Cs2ThRu4Si2P2 in I4/mmm; HSE06; calculated band gap: 0.00 eV
Ga3AsSe3 in Pc; derived from HSE06, and from the study of doping limits (r²SCAN+rVV10, against HSE06's band edges); separation of the n-type and p-type Fermi-level pinning energies: 1.23 eV
monoclinic Ca2TiVO6 in P21/c; HSE06 (remark: the magnetic order is undecided); maximum local magnetic moment: 0.77 Bohr magnetons; saturation magnetic polarisation J_s: 0.11 T; energy by which FM order is favored over the best competing order: 0.0 meV per magnetic atom
monoclinic Hf2Zr2TiC3N2 in C2/m; r²SCAN, from the Fermi surface; mean free-carrier plasma frequency ω_pl: 5.33 eV
orthorhombic ScAg2Al5 in Pmma; r2SCAN; V/N: 16.8 Å³/atom
TlInS2 in R-3m; a search for surface states (r²SCAN); calculated E_g(surface, semilocal): 0.98 eV
orthorhombic CeGaO3 in Pnma; r²SCAN+U (remark: the magnetic order is undecided); magnetization M: 0.20 μ_B/atom
monoclinic CrAl2C2 in C2, (110) slab; r2SCAN; E_surf: 1.63 J/m2
trigonal HgW2Se2S2 in P-3m1; HSE06; calculated band gap: 0.68 eV
trigonal NaLi7V8B18F2 in P3m1; r2SCAN; enthalpy of formation: -0.87 eV per atom
ZnAlAsS in R3m; HSE06; calculated band gap: 2.27 eV
La2O3 in R-3c; HSE06; calculated direct band gap: 5.48 eV; calculated band gap including spin-orbit coupling: 5.15 eV; vs measured: La2O3 (C-form, Ia-3): optical gap 5.6 eV (film, onset of strong absorption, UV absorption edge); La2O3 (P-3m1): band gap 6.0 eV (approximate)
rhombohedral SrSc7As4S4 in R-3m; r2SCAN; magnetization M: 0.00 μ_B/atom
monoclinic SbAs3 in Cm; HSE06; calculated direct band gap: 0.40 eV; calculated band gap including spin-orbit coupling: 0.36 eV
hexagonal Hf2W3Al in P63/mmc; r2SCAN; magnetization M: 0.00 μ_B/atom
trigonal RbK3Cu4Te4 in P-3m1; r2SCAN; ρ: 4.59 g cm⁻³; energy above the convex hull of competing phases: 3 meV/atom; cohesive energy E_c: 3.03 eV per atom
monoclinic K3BiO in Cm; r²SCAN+rVV10; shear modulus μ: 8 GPa; E: 22 GPa
trigonal GaZrTaO6 in P321; r²SCAN, with faces that a learned potential relaxed and DFT didn't; formation energy of a 5 nm nanoparticle from MLIP-relaxed slabs (no DFT relaxation): -2.860 eV per atom
orthorhombic Ba2NiRhP2 in Cmc21; r2SCAN; enthalpy of formation: -1.06 eV per atom
InGa4Sb5 in R3m, (11-20) surface; r²SCAN+rVV10; E_surf: 0.63 J/m2
TiNb15Co16Ge12Si4 in Pm; r2SCAN; magnetization M: 0.00 μ_B/atom
tetragonal Ti2ON in I41/amd, (100) slab; the study of adsorption in HSE06+D4 (starting from r²SCAN's structures); hydrogen adsorption energy E_ads at the HSE06-D4 level: -0.34 eV
tetragonal CaIr2Al2 in I4/mmm, (102) slab; r2SCAN; electron work function: 3.65 eV
hexagonal La3CuSnSe7 in P63; r²SCAN+rVV10; m_h* along the lightest direction: 1.01 m_0; largest principal effective mass of holes: 4.14 m_0; splitting between the spin-up and spin-down valence band maxima: 0.00 eV; splitting between the top two valence bands at the VBM: 0.15 eV